DFT results

O1 S1 Si1 in I212121, no. 24 by WC (remark: doubtful: the cell and its end members may not have kept one structure) → energy relative to the composition-weighted average of SiS2 and SiO2 in their I-42d forms 94.59 meV/atom